{"formula": "single Pt atom adsorbed on the bare Ta-terminated θ-TaN(0001) surface", "xc": "r2SCAN+rVV10", "remark": "this method missed its lab check on metal adatoms; the program warned about an electronic state; the slab's magnetism may be an artefact", "Eb of the adatom relative to the free atom (negative = bound) [eV]": -7.507}
{"formula": "individual ruthenium atom adsorbed on Cu(100) with 1/4 ML of ruthenium embedded in the first atomic layer", "xc": "r2SCAN+rVV10", "remark": "this method missed its lab check on metal adatoms; the slab's magnetism may be an artefact; the added element's arrangement is assumed", "Eb of the adatom relative to the free atom (negative = bound) [eV]": -4.720}
{"formula": "single Si adatom on clean tetragonal W2N(001) (β-Mo2N structure)", "xc": "r2SCAN+rVV10", "remark": "not checked against measurements; the slab's magnetism may be an artefact; the surface is metastable, as it has a lower form", "Eb of the adatom relative to the free atom (negative = bound) [eV]": -6.215}
{"formula": "O/α-Al2O3(0001) (single adatom, clean surface)", "xc": "DFT-PBEsol", "remark": "not checked against measurements", "Eb of the adatom relative to the free atom (negative = bound) [eV]": -2.547}
{"formula": "isolated Mo adatom on Ta(110) with 25% Pb in the top layer", "xc": "DFT-PBEsol", "remark": "the same calculation in r2SCAN+rVV10 missed its lab check on metal adatoms; the adatom is metastable, as it's lower once it enters or rearranges the surface; the added element's arrangement is assumed", "Eb of the adatom relative to the free atom (negative = bound) [eV]": -5.103}
{"formula": "a single Mo adatom on Co(0001) with Sn in a quarter of its top layer", "xc": "RPBE", "remark": "the same calculation in r2SCAN+rVV10 missed its lab check on metal adatoms; the adatom is metastable, as it's lower once it enters or rearranges the surface; the added element's arrangement is assumed", "Eb of the adatom relative to the free atom (negative = bound) [eV]": -3.314}
{"formula": "a single W adatom on Mo(110) with Ni in a quarter of its top layer", "xc": "RPBE", "remark": "the same calculation in r2SCAN+rVV10 missed its lab check on metal adatoms; the added element's arrangement is assumed", "Eb of the adatom relative to the free atom (negative = bound) [eV]": -6.211}
{"formula": "a single Cu adatom on one layer of pseudomorphic Mo on W(110)", "xc": "RPBE", "remark": "the same calculation in r2SCAN+rVV10 missed its lab check on metal adatoms; the added element's arrangement is assumed", "Eb of the adatom relative to the free atom (negative = bound) [eV]": -2.902}
{"formula": "isolated Cu adatom on Ru(0001) with 25% Sb in the top layer", "xc": "DFT-PBEsol", "remark": "the same calculation in r2SCAN+rVV10 missed its lab check on metal adatoms; the added element's arrangement is assumed", "Eb of the adatom relative to the free atom (negative = bound) [eV]": -3.256}
{"formula": "single Ir adatom on the Ir_0.75Cr_0.25 surface alloy on Ir(111) (alloyed in the top layer only)", "xc": "DFT-PBEsol", "remark": "the same calculation in r2SCAN+rVV10 missed its lab check on metal adatoms; the added element's arrangement is assumed", "Eb of the adatom relative to the free atom (negative = bound) [eV]": -6.867}
{"formula": "Mn adatom on single-layer 1T-HfS2", "xc": "r2SCAN+rVV10", "remark": "this method missed its lab check on metal adatoms; may depend on the cell and k-mesh", "Eb of the adatom relative to the free atom (negative = bound) [eV]": -2.396}
{"formula": "Ru/Rh(111) (single Ru adatom, 0.25 ML I)", "xc": "DFT-PBEsol", "remark": "the same calculation in r2SCAN+rVV10 missed its lab check on metal adatoms; the adatom is metastable, as it's lower once it enters or rearranges the surface; functionals disagree on its spin; the added element's arrangement is assumed", "Eb of the adatom relative to the free atom (negative = bound) [eV]": -5.547}
{"formula": "lone W ad-atom directly on MgO(100), with no layer in between", "xc": "DFT-PBEsol", "remark": "the same calculation in r2SCAN+rVV10 missed its lab check on metal adatoms", "Eb of the adatom relative to the free atom (negative = bound) [eV]": -1.648}
{"formula": "single Si adatom on bare C54-TiSi2(001)", "xc": "RPBE", "remark": "not checked against measurements; the thin slab distorts; the surface is metastable, as it has a lower form", "Eb of the adatom relative to the free atom (negative = bound) [eV]": -4.620}
{"formula": "single Al adatom on the Al_0.75Zn_0.25 surface alloy on Al(111) (alloyed in the top layer only)", "xc": "RPBE", "remark": "the same calculation in r2SCAN+rVV10 missed its lab check on metal adatoms; the added element's arrangement is assumed", "Eb of the adatom relative to the free atom (negative = bound) [eV]": -2.462}
{"formula": "a single F adatom on graphene", "xc": "DFT-PBEsol", "remark": "not checked against measurements", "Eb of the adatom relative to the free atom (negative = bound) [eV]": -2.051}